Computed values

When K₂CuNbSe₄ (potassium copper niobium selenide) (Fddd, #70) is calculated with PBE, the cell volume per atom is 30.4 A^3/atom.

When CaMg₂P₂ (calcium magnesium phosphide) (P-3m1, #164) is calculated with HSE06, the cell volume per atom is 21.6 A^3/atom.

When MgVMnH6 (P4/nmm) (no spin) is calculated with r2SCAN, the cell volume per atom is 6.5 A^3/atom.

When LiMnO₅P (C2, #5) is calculated with r2SCAN+U, the cell volume per atom is 10.7 A^3/atom.

We ran r2SCAN on intermetallic MnNiZn (I4mm, #107) and found that its cell volume per atom is 12.7 A^3/atom.

When Tl2Lu2CdTe5 (P3m1) is calculated with PBE, the cell volume per atom is 34.8 A^3/atom.

When Eu₂H₂Se (P-3m1, #164) is calculated with PBE, the cell volume per atom is 20.1 A^3/atom.

We ran r2SCAN+rVV10 on Hg3Te2Se (Cc) and found that its cell volume per atom is 32.7 A^3/atom.

We ran r2SCAN on intermetallic Fe₂CoPd (R-3m, #166) and found that its cell volume per atom is 12.7 A^3/atom.

When MgN₂O₆ (Pa-3, #205) is calculated with PBE0, the cell volume per atom is 12.2 A^3/atom.

When intermetallic Ni₂TaAl (Fm-3m, #225) is calculated with PBE, the cell volume per atom is 13.4 A^3/atom.

When Mg₃Hf₂Ta₂S₈ (magnesium hafnium tantalum sulfide) (Cm, #8) is calculated with r2SCAN, the cell volume per atom is 17.5 A^3/atom.